crystal  symmetry  case  method  remark  result
BaIrRhO6  P312  neutral F interstitial, 27-atom cell  TM  -  density of states within about 0.4 eV of the Fermi level 0.542 states/eV per atom
Ti₂TaAlC₂  P3̄m1  -  HSE06  -  density of states within about 0.4 eV of the Fermi level 0.268 states/eV per atom; shear modulus (Hill average) 153.7 GPa; Young's modulus (Hill average) 365.0 GPa; elastic constant C11 415.5 GPa; elastic constant C12 84.89 GPa; elastic constant C13 100.4 GPa
BaAuZnIn  R3m  Hg substituting for In, 1 in 8  PBEsol  -  density of states within about 0.4 eV of the Fermi level 0.633 states/eV per atom
YPdAs2  C2/m  neutral Y-on-Pd antisite, 32-atom cell  TM  doubtful: the cells may differ in a second way, such as a distortion that only some of them made, so their differences needn't come from the stated change  density of states within about 0.4 eV of the Fermi level 0.525 states/eV per atom
NiPtPd₄Tl₂  Cmmm  -  SOGGA  -  density of states within about 0.4 eV of the Fermi level 0.964 states/eV per atom; spin polarisation near the Fermi level -20.65 %; largest spin moment on one atom 0.463 μB; energy of mixing from PtPd2Tl and NiPd2Tl in the P4/mmm structure 3.443 meV/atom
Ir₄CoAl₅  P4/mmm  copper-for-cobalt substitution (CuCo), sublattice concentration 1/4  r2SCAN+rVV10  -  density of states within about 0.4 eV of the Fermi level 0.189 states/eV per atom; spin polarisation near the Fermi level 13.37 %; net spin moment of the cell 3.228 μB; largest spin moment on one atom 1.127 μB
Ta2Ni2GeSi  Pmc21  As substituting for Si, 1 in 4  HSE06  -  density of states within about 0.4 eV of the Fermi level 0.362 states/eV per atom
D03 Fe₃Ga  -  indium-for-iron substitution (InFe) (next to 4 Fe and 4 Ga), sublattice concentration 1/24  r2SCAN  -  density of states within about 0.4 eV of the Fermi level 0.664 states/eV per atom; spin polarisation near the Fermi level -50.37 %; net spin moment of the cell 58.6 μB; largest spin moment on one atom 2.742 μB
Au5SiSb  P4/mmm  neutral Au-on-Si antisite, 28-atom cell  WC  -  density of states within about 0.4 eV of the Fermi level 0.295 states/eV per atom
Nb₈CN₃  P3̄m1  -  PBEsol  -  density of states within about 0.4 eV of the Fermi level 0.413 states/eV per atom
MgPt₆Al  P4/mmm  -  PBEsol  -  density of states within about 0.4 eV of the Fermi level 0.660 states/eV per atom
Ru₄Pd₂Ni₂Si₅Ge₃  Cm  -  HSE12  -  density of states within about 0.4 eV of the Fermi level 0.167 states/eV per atom; energy of mixing from Ru2PdNiGe4 and Ru2PdNiSi4 in the Pm structure 14.40 meV/atom
Y6Sn3N2  I4/mmm  -  MS-B86bl  -  density of states within about 0.4 eV of the Fermi level 0.170 states/eV per atom
cubic Laves phase PuPt₂  -  aluminum-for-platinum substitution (AlPt), sublattice concentration 1/16  r2SCAN  -  density of states within about 0.4 eV of the Fermi level 1.139 states/eV per atom; spin polarisation near the Fermi level 70.87 %; net spin moment of the cell 43.02 μB; largest spin moment on one atom 5.239 μB
Sr₂Pd₂Ag  P4/mbm  zinc-for-palladium substitution (ZnPd), sublattice concentration 1/12  r2SCAN  -  density of states within about 0.4 eV of the Fermi level 0.416 states/eV per atom
TaNb2WSe8  Pmm2  neutral Nb vacancy (site 1 of 2), 48-atom cell  r2SCAN+D3(BJ)  -  density of states within about 0.4 eV of the Fermi level 0.441 states/eV per atom
HfTiTe4  P-3m1  I substituting for Te (site 2 of 4), 1 in 24  LDA  -  density of states within about 0.4 eV of the Fermi level 0.489 states/eV per atom
Fe13Ga3  Amm2  -  BEEF-vdW  -  density of states within about 0.4 eV of the Fermi level 0.767 states/eV per atom; spin polarisation near the Fermi level -32.38 %; largest spin moment on one atom 2.531 μB
VAl₁₂  Im3̄  -  r2SCAN  -  density of states within about 0.4 eV of the Fermi level 0.488 states/eV per atom
Ta₃Cu₂  I4/mmm  neutral missing tantalum atom (VTa) (9-fold site), periodic cell with 25 atoms  LDA  -  density of states within about 0.4 eV of the Fermi level 0.679 states/eV per atom
Mg₄Pd₅Sn₆  Cm  -  r2SCAN  -  density of states within about 0.4 eV of the Fermi level 0.378 states/eV per atom
cubic BaNbO₃  -  -  LDA  -  density of states within about 0.4 eV of the Fermi level 0.245 states/eV per atom
CsCl-type RuAl  -  -  WC  -  density of states within about 0.4 eV of the Fermi level 0.765 states/eV per atom
Ti₂CN  P3m1  manganese-for-titanium substitution (MnTi) (site 6 of 6), sublattice concentration 1/24  HSE06  -  density of states within about 0.4 eV of the Fermi level 0.194 states/eV per atom; spin polarisation near the Fermi level -1.31 %; net spin moment of the cell 4.805 μB; largest spin moment on one atom 4.165 μB